Simulation summary

Within optB88-vdW//r²SCAN+rVV10, trichloro(cyclopentadienyl)hafnium adsorbed on methylated a-SiO₂ representing SiOCH, with surface densities of 2.8 nm⁻² for Si-CH₃ and 1.4 nm⁻² for OH (simulation cell cross-section 1.45 nm²) (remark: not checked against measurements; one patch of a glass that a learned potential made; the slab may have a lower form) is found to have a molecular adsorption energy (negative if bound) of -0.87 eV.